Simulation summary

triclinic Hg2Mo2O7 [P-1, No. 2] by r2SCAN => calculated band gap 2.44 eV
ThMn2SiAs4 [I-42m], transition: Néel by r2SCAN linear response => Curie-Weiss temperature by linear response -356 K, magnon bandwidth by linear response 34 meV, magnon speed by linear response 19.5 km/s
monoclinic Sb4O5Br2 [P21/c, No. 14] by an independent-particle absorption spectrum (r2SCAN, shifted to HSE06's gap) => birefringence at 589 nm 0.136, refractive index at 589 nm 2.31, calculated height of the onset of absorption above the band gap 0.52 eV
tetragonal Ba3Au2 [P4/mbm, No. 127] by anisotropic Eliashberg theory in r2SCAN => superconducting temperature by anisotropic Eliashberg theory in r2SCAN 0.0 K